crystal & case & theory & remark & log₁₀ of the equilibrium fractional surface coverage of the undissociated molecule at 250 °C, reactions excluded \\
\hline
bare W(110) & bis(ethylbenzene)molybdenum adsorbed on a full inhibitor layer of ethanol (bound by EtOH → C2H5O* + ½ H2; 6.7 per nm²), 1.48 nm² cell, gas at 10 Pa & transition-state theory on rev-vdW-DF2//r2SCAN+rVV10 & not checked against measurements; with estimated vibrations & -9.3 \\